* TiSi2O6 (C222): GGA-PBEsol V/N 15.8 Å^3/atom
* GaAlN2 (P-6m2): PET-OMat-S (machine-learned potential) frequency of the lowest Γ-point optical mode (negative values denote imaginary frequencies) -311.4 cm^-1
* Ti4Fe2O (C2/m), +1.5% biaxial strain in the (001) plane, other dimensions held: GGA-PBE (remark: doubtful) mean NN distance 2.025 Å, shortest center-to-vertex distance in the Fe coordination polyhedron 1.943 Å, longest Fe bond length in the first coordination shell 1.943 Å
* PbSi (P6_3mc): GGA-PBE heat of formation 0.47 eV/atom
* In2GaAlSb4 (R3m): DFT-LDA K_0 50 GPa
* Cu2InGaO4 (C2/m), at 5 GPa: PBE0 calculated lowest direct bandgap 3.067 eV
* WReS2Se2 (P-6m2), +0.8% biaxial strain in the (11-20) plane: PBE+D3(BJ) strain perpendicular to the (11-20) plane -0.167 %
* MoSeTe, 2D slab, +0.75% biaxial strain in its plane: GGA-PBEsol mean NN distance 2.595 Å, separation of the outermost nuclei along the surface normal 3.903 Å, shortest center-to-vertex distance in the Mo coordination polyhedron 2.497 Å, longest Mo bond length in the first coordination shell 2.828 Å
* Bi2Sb2Se3Te3 (Cm): PET-OMat-S+D3(BJ) (machine-learned potential) heat of formation -0.18 eV/atom
* Cr2WMoN4 (P3m1), +2.4% biaxial strain in the (0001) plane: GGA-PBE calculated bandgap energy 0.00 eV
* AgPb4O4Cl, sheet, -0.5% biaxial strain in its plane: HSE calculated bandgap energy 3.85 eV
* Cs2TlBiBr6 (Fm-3m), +1.5% biaxial strain in the (001) plane: GGA-PBE volumetric mass density 4.246 g/cc, mean NN distance 3.194 Å, shortest center-to-vertex distance in the Cs coordination polyhedron 4.301 Å, longest Cs bond length in the first coordination shell 4.340 Å, strain perpendicular to the (001) plane -0.397 %